the gas-phase dissociative electron attachment e⁻ + Al(OiPr) → Al + OiPr⁻ by PBE0-D3(BJ)//ωB97X-D3(BJ) (remark: not checked against measurements) -> thermochemical threshold at 0 K 3.24 eV
p-OSG (SiCOH) with 2 CH3 per 3 Si (cell composition Si<sub>27</sub>C<sub>18</sub>O<sub>45</sub>H<sub>54</sub>), reaction Si-O + HF → Si-F + H-O of one molecule with one Si-O bond, local geometry of one 1.63 Å bond selected for low product-state energy: target Si linked to 3 O and 1 C, outgoing O to 2 Si with a bridging angle of 138° by PBE0-D3(BJ) on r2SCAN+rVV10 geometries (remark: the glass is a bond-switching model; the highest of 2 saddles) -> calculated zone-centre energy gap of the cell at the reaction's saddle point 7.87 eV
polar orthorhombic (Pca21) HfO2 with Sr on 3.12% of the cation sites and compensating vacancies on 1.56% of the O sites, (001) film at -3% biaxial strain, one quasi-random Hf31SrO63 cell by r2SCAN+rVV10 -> average Bader charge of Sr 1.58 e, average Bader charge of Hf 2.72 e, average Bader charge of O -1.36 e
NEt3 adsorbed on amorphous SiO2 with 4.1 Si-CH3 per nm², coverage 0.69 × 10¹⁴ cm⁻², molecular state by rev-vdW-DF2//r2SCAN+rVV10 (remark: not checked against measurements; one small patch, and a learned potential made the glass) -> electronic adsorption energy ΔE<sub>ads</sub>, exothermic negative -0.57 eV
the gas-phase dissociative electron attachment e⁻ + AuMe(N2) → Au(N2)⁻ + CH3 by CCSD(T)//ωB97X-D3(BJ) (remark: not checked against measurements) -> thermochemical threshold at 0 K 0.89 eV
amorphous multicomponent oxide with In, Ga and Zn cations in a mole ratio of 1:1:4, O atom (neighbours Zn at 2.01 Å (which has 4 O), Zn at 2.03 Å (4 O), In at 2.14 Å (5 O), In at 2.22 Å (5 O)), no defects, quench #1 by LAK ΔSCF on r2SCAN geometries (remark: not checked against measurements; a learned potential made the glass) -> O 1s core-level binding energy shift relative to the O average in the defect-free film 0.30 eV
zinc-blende BP (F-43m), Sb on B's site, charge +1, 1 unpaired electron, no free-carrier scattering by r2SCAN + T-matrix and Boltzmann transport (remark: this method missed its lab check on dopants that give free carriers; leaves out scattering by the defect's spin or reorientation; rough, as it's largely extrapolated to long waves) -> lattice thermal conductivity at 300 K for a defect concentration of 1 × 10²¹ cm⁻³ 34.3 W/m·K
monoclinic zirconia (P2<sub>1</sub>/c, #14), S<sub>O</sub> defect, O sublattice position coordinated by 3 Zr atoms, mean separation 2.09 Å, total spin magnetization 1 μB (charge state +5), 0 μB (charge state +4), metastable state of the +4 defect by HISS (remark: it has rearranged away from the named sites; one charge is never the lowest (negative U); an unsure charge correction; such values missed their lab check) -> emission bandwidth at 0 K for electron capture by a center of charge +5 0.59 eV
glassy GeO<sub>2</sub>, reaction Ge-O + H2O → Ge-OH + H-O of one molecule with one Ge-O bond, mean from a sample of 3 typical bonds by r2SCAN+rVV10 (remark: this method missed its lab check on reaction energies; a learned potential made the glass; at some sites the attacked bond doesn't fully break) -> overall reaction energy from the free gas molecule and guest-free glass to the product (negative if downhill) 0.04 eV
atomic H adsorbed on Al/Ni-terminated NiAl(110) precovered with 8.5 CO per nm², supercell area of 0.94 nm² by r2SCAN+rVV10//rev-vdW-DF2 (remark: the same calculation in rev-vdW-DF2 missed its lab check on clean surfaces) -> E<sub>f</sub> [reference species: H<sub>2</sub>(g)] 0.13 eV, adsorption energy difference from the bare surface (positive if weaker) 0.58 eV
a-InGaZnO<sub>4</sub> cooled at a rate of 3 × 10¹² K/s, Zn atom (bonded to 5 O at 1.97 to 2.13 Å), no defects, quench #4 by r2SCAN with semicore states (remark: such values missed their lab check; a learned potential made the glass; the sign means little, as η is near 1) -> ⁶⁷Zn quadrupolar coupling constant C_Q 13.0 MHz
4H-silicon carbide (P6<sub>3</sub>mc, #186), nearest-neighbor O<sub>i</sub>–C<sub>i</sub> pair, global-minimum configuration found for each charge state by DFT-r2SCAN (remark: not checked against measurements) -> algebraically smallest eigenvalue of P<sub>ij</sub>, the elastic dipole tensor, in the +1 charge state with E<sub>F</sub> at the valence-band edge (positive if the crystal expands) 10.4 eV, second-largest principal value of the elastic dipole tensor P<sub>ij</sub> at q = +1 with the Fermi level at the valence band edge (positive sign for expansion) 16.5 eV, P<sub>max</sub>(q = +1, E<sub>F</sub> = E<sub>VBM</sub>), largest eigenvalue of the elastic dipole tensor (positive = expansion) 52.9 eV
θ-CuAl<sub>2</sub>(001), Al-terminated: cyclo[CH<sub>2</sub>CH<sub>2</sub>CH<sub>2</sub>CH<sub>2</sub>CH<sub>2</sub>CH<sub>2</sub>CH<sub>2</sub>CH<sub>2</sub>]* → cyclo[CH<sub>2</sub>CH<sub>2</sub>CH<sub>2</sub>CH<sub>2</sub>CH<sub>2</sub>CH<sub>2</sub>CH<sub>2</sub>CH]* + H* by harmonic transition-state theory on rev-vdW-DF2 (remark: this method missed its lab check on barriers) -> base-10 logarithm of the forward reaction rate constant in s⁻¹ at 200 °C -1.0, base-10 logarithm of the forward reaction rate constant in s⁻¹ at 300 °C 1.3, base-10 logarithm of the forward reaction rate constant in s⁻¹ at 400 °C 3.0, log10 of the site-normalized backward rate constant in s⁻¹ at unit coverages, 300 °C 3.9, reactive sticking coefficient at 300 °C (log10) -10.5
gas-phase dissociation CoCl2(OMe2) → CoCl2 + Me2O by PBE0-D3(BJ)//ωB97X-D3(BJ) (remark: not checked against measurements) -> bond dissociation energy (BDE) at 0 K 0.85 eV
reaction H2* → 2 H* on Ru(0001) precovered with 2.9 tmm per nm², 1.02 nm² cell, tmm: trimethylenemethane by harmonic transition-state theory on r2SCAN+rVV10//rev-vdW-DF2 (remark: the same calculation in rev-vdW-DF2 missed its lab check on clean surfaces' barriers; an adsorbed state may be short-lived) -> base-10 logarithm of the forward reaction rate constant in s⁻¹ at 200 °C 13.0, base-10 logarithm of the forward reaction rate constant in s⁻¹ at 300 °C 13.1, base-10 logarithm of the forward reaction rate constant in s⁻¹ at 400 °C 13.1
decomposition of surface-bound AlHF to surface-bound AlF and hydrogen adatom on Rh(111) by rev-vdW-DF2 (remark: this method missed its lab check; a bond is so stretched that an adsorbate may be little more than its pieces) -> forward barrier E<sub>a</sub>,fwd, referenced to the adsorbed reactant 0.02 eV
the gas-phase dissociation InMe(SMe) → In(SMe) + CH3 by CCSD(T)//ωB97X-D3(BJ) (remark: not checked against measurements) -> bond dissociation energy (BDE) at 0 K 0.82 eV
a-Al<sub>2</sub>O<sub>3</sub>/ZnO(11-20), mean line of the regular O atoms inside the amorphous Al2O3 in a stack by r2SCAN ΔSCF on HSE06 geometries (remark: one small model of the interface; includes this model's interface dipole) -> oxygen 1s binding energy minus its average over the interior of the ZnO 0.56 eV
bare amorphous HfO<sub>2</sub> substrate, HfCl4 adsorbed, supercell area 1.19 nm², p<sub>gas</sub> = 10 Pa by transition-state theory on optB88-vdW//r2SCAN+rVV10 (remark: not checked against measurements; one patch of a glass that a learned potential made; the adsorbed molecule has a nearly broken bond) -> log10 of the equilibrium fractional coverage by the intact molecule at 250 °C, ignoring reactions 0.0
bixbyite indium oxide (Ia-3, #206), nearest-neighbor V<sub>O</sub>–Si<sub>In</sub> pair, global-minimum configuration found for each charge state by DFT-HSE06 (remark: not checked against measurements) -> change in charged-state formation energy at E<sub>F</sub> = VBM, q = +3, hydrostatic ΔV/V = -1.5% -56 meV, change in charged-state formation energy at E<sub>F</sub> = VBM, q = +3, hydrostatic ΔV/V = +1.5% 33 meV, ΔE<sub>f</sub> at -2% biaxial strain in the (001) plane, lowest-energy defect orientation, q = +3, E<sub>F</sub> = E<sub>VBM</sub> -80 meV, ΔE<sub>f</sub> at +2% biaxial strain in the (001) plane, lowest-energy defect orientation, q = +3, E<sub>F</sub> = E<sub>VBM</sub> 18 meV, ΔE<sub>form</sub> (-1% strain, uniaxial stress ∥ [110], q = +3, E<sub>F</sub> at VBM, most stable orientation) -76 meV, ΔE<sub>form</sub> (+1% strain, uniaxial stress ∥ [110], q = +3, E<sub>F</sub> at VBM, most stable orientation) -61 meV
diniobium nitride (P-31m, #162), Ni in solid solution, chemical potentials bounded by the elemental phases or spontaneous vacancy formation, competing compounds not considered by optB86b-vdW on r2SCAN geometries (remark: not checked against measurements) -> equilibrium activation energy for diffusion by the interstitial mechanism, relative to its most stable site (Nb-rich limit) 2.16 eV, equilibrium activation energy for diffusion by the interstitial mechanism, relative to its most stable site (N-rich limit) 3.70 eV
adsorbed C atom (C_ad) on free-standing monolayer 1T-PtSe<sub>2</sub> by r2SCAN+rVV10 (remark: depends on the cell's size; the same atoms are lower as another defect; not checked against measurements) -> formation energy when neutral (from graphite) 4.30 eV
electron-induced dipolar dissociation of gaseous Hf(OH)<sub>4</sub> into Hf(OH)<sub>3</sub>⁺ and OH⁻ by PBE0-D3(BJ)//ωB97X-D3(BJ) (remark: not checked against measurements) -> thermochemical threshold at 0 K 10.31 eV
gas-phase reaction Al(acac)I2 → Al(CH3)I2 + CH3C(O)CHCO, acac: acetylacetonate by transition-state theory on PBE0-D3(BJ) with Lindemann falloff (remark: the same calculation in ωB97M-V missed its lab check on main-group rates; the saddle lies below the separated products; a bond opens before this saddle, over an unknown barrier) -> upper bound on the rate constant as log10(k/s⁻¹), 300 °C, 100 Pa N<sub>2</sub> -11.7
Ni<sub>2</sub>SrSb<sub>2</sub> (I4/mmm, #139), r2SCAN lattice parameters and atomic positions by HSE06 + Boltzmann transport with a constant mean free path (remark: the same calculation in r2SCAN missed its lab check) -> 295 K ordinary Hall coeff. (low field, B along a, − for electrons, + for holes) 1.71 ×10⁻¹⁰ m³/C, low-field ordinary Hall coefficient R<sub>H</sub> at 295 K for B ∥ c -0.573 ×10⁻¹⁰ m³/C, ordinary ⟨R<sub>H</sub>⟩ (295 K, B → 0, orientation average) 0.946 ×10⁻¹⁰ m³/C
wurtzite GaN with Li on 2.08% of the cation sites and Zr on 4.17% of the cation sites, stress-free, one quasi-random Ga45Zr2LiN48 cell, single domain by DFT (LDA) (remark: not checked against measurements) -> second-order elastic constant C11 341 GPa, second-order elastic constant C12 136 GPa, second-order elastic constant C13 106 GPa, second-order elastic constant C33 364 GPa, second-order elastic constant C44 89 GPa
gaseous IrMe(CO), name: carbonyl(methyl)iridium by CCSD(T)//ωB97X-D3(BJ) (remark: not checked against measurements; includes a large, rough spin-orbit shift) -> EA (adiabatic) 2.17 eV
a Si dangling bond (backed by two Ge and one O) with added Cl near the interface of HfO2/SiO2 on Si0.75Ge0.25(001) strained to Si, 0.4 Å into the Si0.75Ge0.25 from interface 4, the lower (001) face of Si0.75Ge0.25 against SiO2 by DFT-r2SCAN (remark: one site in one model; shallow levels aren't counted; a lower structure may be missing) -> sole stable charge state within the Si<sub>0.75</sub>Ge<sub>0.25</sub> band gap 0.00 e
bare W(110) surface, inhibitor layer of benzenethiol (bound by PhSH → C6H5* + S* + ½ H2), surface cell area 1.48 nm² by rev-vdW-DF2//r2SCAN+rVV10 (remark: r2SCAN+rVV10 missed its lab check on layers' densities and losses; the first product reacted further; this form may be reached only by further steps) -> full-layer coverage, until sites run out or further molecules gain over 2.0 eV less than the first 2.0 molecules per nm²
O vacancy close to the Ge(001)/Al<sub>2</sub>O<sub>3</sub> interface, depth 3.5 Å in a-Al<sub>2</sub>O<sub>3</sub> from interface 1, top Ge(001) face/Al<sub>2</sub>O<sub>3</sub>, site bound to 3 Al by DFT-r2SCAN (remark: one site in one model; one charge is only metastable; the same calculation in HSE06 missed its lab check) -> (+1/0) charge transition level above the Ge VBM 0.47 eV
Ag_5 cluster on the clean InP(110) surface, minimum-energy configuration found, non-reacted with the surface by r2SCAN+rVV10 (remark: this method missed its lab check; may include a change of the surface itself; rests on an intact structure that is metastable against reacting with the surface; the flat form isn't level) -> energy per atom to break the cluster up completely into isolated adatoms on the surface 0.48 eV, per-atom energy with the bulk metal as zero 0.73 eV, cluster binding energy per atom with respect to atoms in vacuum (> 0 if bound) 2.44 eV, energy required to break up into separate 3- and 2-atom clusters on the surface 0.15 eV
process AsOBr2(g) + e⁻ → AsBr2(g) + O⁺(g) + 2e⁻ by PBE0-D3(BJ)//ωB97X-D3(BJ) (remark: not checked against measurements) -> thermochemical threshold at 0 K 17.13 eV